negatively charged NV center in diamond at a strain of (0%, 0%, +1%) and a ¹³C abundance of 0.8% by VASP (PBE) and PyCCE -> contact coupling a of ¹³C at C1 95.6 MHz, nuclear memories per centre 0.237, Ramsey time T2* 2.98 µs, Hahn-echo time T2 1.23 ms